Task: estimate the B3LYP-D4/C-PCM result for Si–Si bond rupture in aqueous medium with HCl as the etching species (silicon represented by the cluster SiH(SiH3)2–SiH3) (3 further explicit waters, etchant at 1 mol/L, its parts already together, direct path with no adduct) (remark: this method missed its lab check).
Answer: increase in Gibbs energy at 25 °C across the pair of points setting the barrier in ωB97M-V 152.3 kJ/mol

Q: What does r2SCAN+rVV10 give for the etch step (*Ge)2GeCl2 + H(g) → (*Ge)GeHCl2 + *Ge• (H• breaking the Ge-Ge back bond; once the site has reacted with 1 Cl2) on (2×1)-reconstructed Ge(100) carrying one Cl on every dimer atom (1.28 nm² cell) (remark: not checked against measurements; includes the strain of a crowded layer; its electronic state is in doubt)?
A: The energy of the product relative to the separated reactants is -1.97 eV and the minimum ΔE_rxn over the sites sampled (separated reactants → product) is -2.04 eV.

Q: What does r2SCAN+rVV10 give for the reaction [C5H14NSi]* + TaCl5 → Cl* + [C5H14NSi]TaCl4* at a full inhibitor layer of (dimethylamino)trimethylsilane (bound by SiMe3(NMe2) → SiC5H14N* + ½ H2; 2.0 per nm²) on clean (110) surface of tungsten (1.48 nm² cell) (remark: not checked against measurements; an unconfirmed saddle; its electronic state is in doubt)?
A: The E_TS relative to the separated reactants is -0.15 eV and the activation energy from the adsorbed state is 0.76 eV.

Task: estimate the r2SCAN meta-GGA result for the asymmetric 51.7° grain boundary (6 -8 5)/(2 0 -1) (Σ25) in L12 Al3Sc.
Answer: area-normalised excess volume 0.43 angstrom, smallest distance between two Al atoms 2.53 angstrom, min. Al-Sc interatomic distance, d_min 2.65 angstrom and smallest distance between two Sc atoms 3.09 angstrom